DFT results

crystal & space group & case & functional & remark & result \\
\hline
tetragonal FePt$_{9}$Ga$_{2}$ & P4/mmm & neutral Ga on the Pt site (GaPt) (site 3 of 4), 48-atom host supercell, chemical potentials taken from the elemental phases & GGA-PBEsol & not the ground state & energy of formation -0.78 eV \\
TaVPt2 & C2/m & - & HSE & - & calculated band gap 0.00 eV \\
trigonal Pt$_{2}$Al$_{3}$ & P$\bar{3}$m1 & Ir at the Al position (IrAl) (11-fold site), 1 out of 27 & DFT-LDA & doubtful: it includes the strain energy of another functional's geometry & energy of substitution 2.74 eV \\
(100) tetragonal In$_{2}$GaP$_{2}$Sb surface & I$\bar{4}$m2 & 4.2 Å thick & HSE & - & calculated minimum vertical band gap 1.234 eV \\